Calculated properties

When Na2LiAlSb2 in Ibam is calculated with r²SCAN+rVV10, the electron band mass is 0.57 m₀.
We ran HSE06 hybrid DFT on CsBiIn2Cl6 in R3 and found that its calculated minimum direct band gap is 3.52 eV, its calculated band-gap energy (incl. SOC) is 2.73 eV and its calculated SOC-corrected minimum direct gap is 2.76 eV.
We ran r2SCAN meta-GGA on rhombohedral K4Au7Ge2 in R-3m, no. 166 and found that its interband imaginary permittivity ε″ at 0.5 eV is 23, its interband imaginary permittivity ε″ at 0.75 eV is 14, its interband imaginary permittivity ε″ at 1 eV is 11, its interband imaginary permittivity ε″ at 1.25 eV is 14, its interband imaginary permittivity ε″ at 1.5 eV is 13 and its interband imaginary permittivity ε″ at 2 eV is 13.
When rhombohedral nickel carbide is calculated with r2SCAN meta-GGA, the ⟨V_Bader⟩(Ni) is 10.2 Å3 and the ⟨V_Bader⟩(C) is 7.6 Å3.